Zn substituting for Cd in a sheet of CdBr2 (1 in 12) was studied in DFT-HSE06, where its valence band maximum below the vacuum level equals 8.08 eV. The (11-20) surface plane of FrNbF6 (R-3) (12.2 Å slab) was studied in TM, where its valence band maximum below the vacuum level equals 9.40 eV. Within DFT-PBEsol, the (010) surface plane of Cs2SnHg2Te4 (C2/m) (9.4 Å slab) is found to have a valence band maximum below the vacuum level of 3.98 eV. The (100) surface plane of Rb2CuAuCl2Br4 (I4/mmm) (11.1 Å slab) was studied in DFT-PBEsol, where its valence band maximum below the vacuum level equals 5.86 eV. Within HSE12s+SOC, the (010) surface plane of La3ScO6 (Amm2) (9.3 Å slab) is found to have a valence band maximum below the vacuum level of 5.54 eV. Within DFT-HSE06, the (11-20) surface plane of CsCaSbBr6 (P312) (7.3 Å slab) is found to have a valence band maximum below the vacuum level of 7.43 eV. Within HISS, the (110) surface plane of In2GeTe (I-42d) (6.8 Å slab) is found to have a valence band maximum below the vacuum level of 5.13 eV. The (100) surface plane of BeAs2 (P21/c) (8.4 Å slab) was studied in optB86b-vdW, where its valence band maximum below the vacuum level equals 5.07 eV. Within DFT-PBEsol, the (010) surface plane of HgGa2Se2 (C2/m) (7.5 Å slab) is found to have a valence band maximum below the vacuum level of 4.72 eV. Within r²SCAN+D3(BJ)-ATM, a two-dimensional structure of ordered GaSe0.25S0.75 (C2/m) (2-layer) is found to have a valence band maximum below the vacuum level of 6.00 eV. The (311) surface plane of cuprite cuprous oxide (3.8 Å slab) was studied in DFT-HSE06, where its valence band maximum below the vacuum level equals 5.48 eV. In the lab, Cu2O (Pn-3m) shows an ionisation energy of 5.15 eV (photoemission threshold). Within DFT-r2SCAN, the (101) surface plane of MgGa2Te4 (I-42m) (10.7 Å slab) is found to have a valence band maximum below the vacuum level of 5.63 eV. The (010) surface plane of K3LaF6 (C2/m) (10.0 Å slab) was studied in DFT-r2SCAN, where its valence band maximum below the vacuum level equals 7.67 eV. The (100) surface plane of tetragonal zircon bismuth vanadate (11.0 Å slab) was studied in HISS+SOC, where its valence band maximum below the vacuum level equals 8.67 eV. Within rVV10, a two-dimensional structure of CaThI6 (C2/m) (3-layer) is found to have a valence band maximum below the vacuum level of 6.44 eV. Within DFT-HSE06, the (11-20) surface plane of Eu2PBr (R-3m) (6.3 Å slab) is found to have a valence band maximum below the vacuum level of 3.07 eV. The (10-10) surface plane of CdCo2F6 (P-31m) (17.9 Å slab) was studied in DFT-r2SCAN (remark: doubtful: the cells may be in different spin or electronic states, so their differences needn't come from the stated change), where its valence band maximum below the vacuum level equals 5.09 eV. The (100) surface plane of RbAuS2 (Cmcm) (8.5 Å slab) was studied in DFT-PBEsol, where its valence band maximum below the vacuum level equals 4.35 eV. Within rSCAN, the (11-20) surface plane of KLiPdCl6 (P312) (9.4 Å slab) is found to have a valence band maximum below the vacuum level of 7.55 eV. A two-dimensional structure of ZrS2Br2 (C2/m) (3-layer) was studied in DFT (LDA), where its valence band maximum below the vacuum level equals 6.10 eV. The (001) surface plane of Rb2MoO2S2 (C2/c) (12.7 Å slab) was studied in DFT-r2SCAN, where its valence band maximum below the vacuum level equals 5.93 eV. Within DFT-HSE06, the (11-20) surface plane of Pb3CdS2Se2 (R-3m) (10.4 Å slab) is found to have a valence band maximum below the vacuum level of 5.05 eV. The (101) surface plane of alpha-copper(I) tetrabromoaluminate (15.0 Å slab) was studied in PBEsol+D3(BJ), where its valence band maximum below the vacuum level equals 5.69 eV. The (010) surface plane of Ag3BrI2 (Imm2) (6.7 Å slab) was studied in HSEsol, where its valence band maximum below the vacuum level equals 6.58 eV.